Calculations on rutile-type TiO2 with 4 substitutional V and 1 vacancy, both on the Ti sublattice, per 12 formula units (lowest-energy configuration found, relaxed to zero stress, space group P1, parent rutile axes with a ≤ b) with r²SCAN+rVV10 (remark: not checked against measurements; another form of the cell is lower in this method; the cell is polar, so this may be a frozen ferroelectric's response; undoped rutile TiO2 comes out much too soft; includes local shifts around the defects) yield an ionic polarisation using formal charges of 22.5 μC cm⁻².
With rev-vdW-DF2, we obtain for the reaction CH3CH2CH3* → CH3CHCH3* + H* on Al-terminated NiAl(100) a dTS(C-H), breaking bond of 1.53 Å, a rigid-slab imaginary frequency at the first-order saddle point, given as a positive number of 1229 1/cm, a net charge on the adsorbate at the saddle point (Bader partitioning) of -0.81 e and a ΔE_ZPE‡ for the forward reaction of -0.18 eV.
Calculations on a pair made of substitutional nitrogen and substitutional carbon in Ge (total magnetic moment 1 μB for q = 0 and 0 μB for q = -1) with DD-r²SCAN (remark: such values missed their lab check) yield a vertical emission energy for radiative electron capture at charge state 0 of 0.25 eV, a vertical photoionization energy for electron emission from charge state -1 of 0.48 eV, a vertical photoluminescence energy for hole capture at charge -1 of 0.22 eV and a Franck-Condon photoionization energy for hole release from charge 0 of 0.45 eV.
Calculations on an O atom (bonded to 2 Ga and 1 Zn; 3.87 Å from the defect) at an O vacancy holding one H (charge -1; as H on metal; the missing O was bonded to 3 Ga; nearest metals Ga at 1.6 Å, Ga at 1.7 Å, Ga at 2.1 Å, Ga at 3.2 Å and Ga at 3.6 Å) in amorphous oxide of Ga and Zn in the atomic ratio 5:1 with DFT-r2SCAN (remark: such values missed their lab check; a learned potential made the glass; metals trap two of the electrons) yield a ¹⁷O C_Q of 4.42 MHz and an electric-field-gradient (EFG) asymmetry η of 0.89.
With DFT-r2SCAN, we obtain for an H on metal at an O vacancy holding one H (charge +1) in non-crystalline In–Ga–Zn oxide with [In]:[Ga]:[Zn] = 3:2:1 (remark: such values missed their lab check, which had only other elements; a learned potential made the glass; some sites include a lasting rearrangement of the glass) a mean abs(C_Q) for ²H over 25 sites of 0.055 MHz, an unsigned quadrupolar coupling C_Q of the ²H nucleus, lowest value among 25 sites of 0.020 MHz, a largest absolute ²H quadrupole coupling constant C_Q among 25 sites of 0.090 MHz, a 1σ scatter of absolute ²H C_Q values over 25 sites of 0.019 MHz, an average absolute quadrupolar coupling constant C_Q of H-2, 3 sites bonded to 1 Ga and 1 Zn of 0.080 MHz and a mean magnitude of the nuclear quadrupole coupling constant C_Q of ²H over the 7 sites bonded to 2 In of 0.042 MHz.
With DD-PBE0 on HSE06 geometries, we obtain for Fe on Ga's site next to S on O's site in beta-Ga2O3 (space group C2/m) (charge 0, spin 5/2, on the O site with 3 Ga at a mean 1.91 Å and the Ga site with 6 O at a mean 2.00 Å, about C1 symmetry, nucleus: S with 2 Ga at 2.18 to 2.28 Å and 1 Fe at 2.31 Å, part of the defect, 2.31 Å from the atom with the most spin) (remark: the isotropic part lacks core polarization) an isotropic ³³S hyperfine constant of 6.74 MHz and a dipolar part T of the ³³S hyperfine tensor (A∥ = A_iso + 2T) of 2.54 MHz.
Calculations on a Ga DB backed by three N atoms near the GaN(0001)/HfO2 interface (0.7 Å into the GaN from interface 1, the Ga face, (0001), of GaN against HfO2, total charge 0, reaction: Ga• + NH3 → Ga-NH2 + H) with RPBE (remark: one path at one site in one model; the released atom ends up bonded, not free; the products have a lower arrangement; the end differs between HSE06 and r2SCAN; not checked against measurements) yield a backward barrier of 0.37 eV.
Calculations on a pair made of oxygen-site carbon and oxygen-site carbon in alpha-Al2O3 (q = 0, point group C1) with RPBE at r²SCAN's lattice yield a C–C bond length at the defect of 1.442 Å.